First-principles data

| compound | symmetry | system | functional | remark | result | experiment |
|---|---|---|---|---|---|---|
| MgCu2Zn4 | I4/mmm | (101) surface, 7.7 Å film | DFT-r2SCAN | - | surface energy σ 1.3 J m-2 | - |
| hexagonal Ba-Pd-Ga compound BaPd₂Ga | No. 194 | (101̄0) face, 7.6 Å film | PET-OMat-S (machine-learned potential) | - | surface energy σ 0.9 J m-2 | - |
| triclinic Ca1 Mg1 P2 Se1 Te5 | No. 1 | - | r²SCAN+D3(BJ) | - | V/N 30 A^3/atom | - |
| tetragonal V₂Te (vanadium telluride) | No. 129 | Te-site P (P_{Te}), 1 in 8 | rVV10 | - | average DOS within approximately ±0.4 eV of the Fermi level 0.876 states/eV per atom | - |
| YCo3Ga2 | P6/mmm | neutral Y vacancy (18-fold site), 36-atom cell, from the pure elements | SevenNet-l3i5 (machine-learned potential) | - | E_form 3.7 eV | - |
| orthorhombic Mg-Pd-Al-Ga compound Mg₂Pd₁₀AlGa₃ | No. 38 | - | DFT-r2SCAN | - | average DOS within approximately ±0.4 eV of the Fermi level 0.338 states/eV per atom; MgPd₅Al₂–MgPd₅Ga₂ mixing energy (I4/mmm endmembers as reference) -0.018 meV atom⁻¹ | - |
| Ge3 N4 O3 Y2 | - | (100) surface slab, about 8 Å thick (on the ordered crystal's own axes), with P for the outermost N | DFT-HSE06 | - | CBM depth below vacuum 5.0 eV | - |
| orthorhombic Cd2 K1 Mg6 P6 Rb1 | No. 42 | - | mBEEF | - | V/N 24 A^3/atom | - |
| monoclinic Na1 S1 Sb1 Se1 | No. 10 | - | DFT-HSE06 | - | V/N 24 A^3/atom | - |
| tetragonal Br1 Eu1 H1 | No. 129 | (100) face, 6.1 Å film | DFT-HSE06 | - | ionization potential 3.5 eV | - |
| tetragonal Ti₂C (titanium carbide) | No. 141 | Ti-site Li (LiTi), 1 in 16 | WC | doubtful: it includes the strain energy of another functional's geometry | substitution energy E_sub 2.7 eV | - |
| Ni2HfGe2 | I4/mmm | (100) surface, 3.8 Å film | r²SCAN+rVV10 | - | WF 4.6 eV | - |
| monoclinic Ag2 Hg1 S3 Si1 Te1 | No. 8 | (010) face, 7.9 Å film | DFT-HSE06 | - | surface energy σ 0.2 J m-2 | - |
| wurtzite BeO | - | - | TASK | - | computed bandgap 9.9 eV | band gap 10.63 eV (wurtzite, 77 K, direct) |
| tetragonal Al1 As3 B2 | No. 119 | (100) face, 8.9 Å film | rSCAN | doubtful | WF 4.8 eV | - |
| tetragonal Ti-Ru-Fe compound Ti₆RuFe | No. 139 | (100) face, 10.6 Å film | DFT-HSE06 | doubtful: it includes the strain energy of another functional's geometry | surface energy σ 2.2 J m-2 | - |
| monoclinic Ga3 In1 P2 Sb2 | No. 5 | - | DFT-r2SCAN | - | S-wave velocity of the polycrystalline material 2.776 km s⁻¹; θ_D from the mean sound velocity 311.6 K | - |
| tetragonal V-Cu-Al compound VCuAl | No. 129 | - | PET-OMAD-S (machine-learned potential) | - | Voigt–Reuss–Hill shear modulus 54.87 GPa; Young's modulus (Voigt–Reuss–Hill average) 145.2 GPa; elastic constant C11 170.2 GPa; elastic constant C12 140.5 GPa; elastic constant C13 97.47 GPa; elastic constant C33 221.4 GPa | - |
| ZnHfN2 | I-42d | neutral Zn-on-Hf antisite, 32-atom cell | DFT-r2SCAN | - | average nearest-neighbor outward relaxation at the defect site -0.007 angstrom; largest displacement magnitude among host-lattice atoms 0.077 angstrom | - |
| tetragonal Mn-Al compound Mn₂Al | No. 139 | (110) face, 9.7 Å film | DFT (LDA) | - | average DOS within approximately ±0.2 eV of the Fermi level 0.904 states/eV per atom | - |
| monoclinic VAlO₃ (vanadium aluminum oxide) | No. 11 | - | r²SCAN+D3(BJ) | not the ground state | V/N 11 A^3/atom | - |
| cubic As3 Cd4 Na4 P1 | No. 215 | - | PET-MAD-S 1.6 (machine-learned potential) | - | formation energy from the elements -0.5 eV per atom | - |
| CsK3In6 | I4mm | - | LDA+SOC | - | V/N 34 A^3/atom | - |
| orthorhombic RuB₂ | - | Ru-site Ga (GaRu), 1 in 8 | DFT-PBEsol | - | average DOS within approximately ±0.4 eV of the Fermi level 0.276 states/eV per atom | - |